Crystal  Space group  System  Method  Remark  Result
ZnMg2  I4/mcm  -  PBEsol  -  DOS within ~0.2 eV of E_F 0.381 states/eV per atom
Y3PtAl3Sn2  P-62m  on the lattice of Y3CoAl3Sn2  HSE06  -  DOS within ~0.2 eV of E_F 0.392 states/eV per atom
Lu3N2  R-3m  -  HSE06  -  DOS within ~0.2 eV of E_F 0.469 states/eV per atom
SrMgZnGa2  I-4m2  -  vdW-DF3-opt1  -  DOS within ~0.2 eV of E_F 0.421 states/eV per atom
LaAgMgCd4  P4/mmm  -  r2SCAN+rVV10  -  DOS within ~0.2 eV of E_F 0.659 states/eV per atom
YZrNb2Ge2  P4mm  -  HSE06  -  DOS within ~0.2 eV of E_F 0.542 states/eV per atom
ordered TaW0.5Mo1.5  Amm2  -  PBEsol  -  DOS within ~0.2 eV of E_F 0.495 states/eV per atom; shear modulus (VRH average) 111.5 GPa; E_Hill 292.9 GPa; free-carrier plasma energy averaged over all directions 7.486 eV; direction-averaged ρλ 7.734 10⁻¹⁶ Ω m²; Poisson's ratio (Voigt–Reuss–Hill average) 0.314
AuCu2AsTe4  I-42m  on the lattice of AgCu2AsTe4  PBEsol+D3  -  DOS within ~0.2 eV of E_F 0.362 states/eV per atom
C49 titanium disilicide  Cmcm  +4.5% uniaxial strain along [001]  LDA  -  DOS within ~0.2 eV of E_F 0.275 states/eV per atom; E_strain 22.68 meV per atom; uniaxial stress (tension positive) 11.67 GPa
MgTiIrPt  I-4m2  -  OFR2  -  DOS within ~0.2 eV of E_F 0.290 states/eV per atom; average Fermi velocity 6.343 10⁵ m/s
Hf2VPt  Fm-3m  -  WC  -  DOS within ~0.2 eV of E_F 0.931 states/eV per atom; average Fermi velocity 2.799 10⁵ m/s; spin polarization near the Fermi level -58.88 %; highest spin moment of any atom 1.108 Bohr magnetons
SrRuIrSe6  P312  -  WC  -  DOS within ~0.2 eV of E_F 0.461 states/eV per atom
ScYAuAg  F-43m  -  PBEsol  -  DOS within ~0.2 eV of E_F 0.739 states/eV per atom; average Fermi velocity 3.926 10⁵ m/s; shear modulus (VRH average) 25.28 GPa; E_Hill 69.60 GPa; elastic stiffness coefficient c11 125.2 GPa; elastic stiffness coefficient c12 78.38 GPa
WZnAl2  I-4m2  -1% biaxial strain in the (001) plane  SOGGA  -  DOS within ~0.2 eV of E_F 0.142 states/eV per atom; E_strain 3.643 meV per atom; ⟨σ_∥⟩ (tension positive) -4.008 GPa
RuRhZnSn  F-43m  -  r2SCAN+rVV10  -  DOS within ~0.2 eV of E_F 0.282 states/eV per atom; average Fermi velocity 7.999 10⁵ m/s
Sc3Cu3SiGe2  P-62m  -  optPBE-vdW  -  DOS within ~0.2 eV of E_F 0.175 states/eV per atom
SnFe3Ge2  P6/mmm  -0.5% uniaxial strain along [11-20]  PBEsol  -  DOS within ~0.2 eV of E_F 1.058 states/eV per atom; spin polarization near the Fermi level -65.37 %; highest spin moment of any atom 1.236 Bohr magnetons; E_strain 0.190 meV per atom; uniaxial stress (tension positive) -0.865 GPa
YAu  Cmcm  -  MS-PBEl  -  DOS within ~0.2 eV of E_F 0.731 states/eV per atom; average Fermi velocity 3.795 10⁵ m/s
Ta2W4Mo  R-3m  -0.8% uniaxial strain along [0001]  PBEsol  -  DOS within ~0.2 eV of E_F 0.399 states/eV per atom; E_strain 0.961 meV per atom; uniaxial stress (tension positive) -2.451 GPa
MgY3S  Pm-3m  -  SCAN+rVV10  -  DOS within ~0.2 eV of E_F 0.679 states/eV per atom
CaYS2  P6_3/mmc  -  LDA (VWN)  -  DOS within ~0.2 eV of E_F 0.354 states/eV per atom
NiP2  Pnnm  -  r²SCAN  -  DOS within ~0.2 eV of E_F 0.206 states/eV per atom; shear modulus (VRH average) 99.16 GPa; E_Hill 244.5 GPa; Poisson's ratio (Voigt–Reuss–Hill average) 0.233; longitudinal wave speed c_L in a polycrystal 7.637 km/s; speed of sound (shear waves, polycrystal) 4.506 km/s
PtAg  P-6m2  -  HSE06  -  DOS within ~0.2 eV of E_F 0.295 states/eV per atom; average Fermi velocity 11.91 10⁵ m/s
HfTiCu  I4mm  +3% uniaxial strain along [100], other dimensions held  PBEsol  -  DOS within ~0.2 eV of E_F 0.619 states/eV per atom; average Fermi velocity 3.226 10⁵ m/s; E_strain 9.008 meV per atom; uniaxial stress (tension positive) 5.735 GPa
TaMoPd2  Cmmm  -  MS-B86bl  -  DOS within ~0.2 eV of E_F 0.682 states/eV per atom; average Fermi velocity 4.176 10⁵ m/s
V6Sn2O  P-3m1  -  HSE06  -  DOS within ~0.2 eV of E_F 0.386 states/eV per atom
NbMoCu6  P4/mmm  -  LDA  -  DOS within ~0.2 eV of E_F 0.446 states/eV per atom
Ca2MgSnN  P4/mmm  -  r²SCAN  doubtful  DOS within ~0.2 eV of E_F 0.366 states/eV per atom
Ru4NiPdAl4  Amm2  -1.5% uniaxial strain along [001], other dimensions held  PBEsol  -  DOS within ~0.2 eV of E_F 1.060 states/eV per atom; E_strain 2.513 meV per atom; uniaxial stress (tension positive) -4.303 GPa
YV2Ga2  I4/mmm  -  PBEsol  -  DOS within ~0.2 eV of E_F 0.973 states/eV per atom
ordered CdSn0.5Si0.5Bi2  I-4  -  r2SCAN+SOC  -  DOS within ~0.2 eV of E_F 0.097 states/eV per atom
SrAuSb  P-6m2  +1.6% uniaxial strain along [11-20]  PBEsol  -  DOS within ~0.2 eV of E_F 0.188 states/eV per atom; E_strain 2.104 meV per atom; uniaxial stress (tension positive) 1.606 GPa